Within r²SCAN, MnPtBe (I4mm) is found to have a formation energy from the elements of -0.48 eV per atom.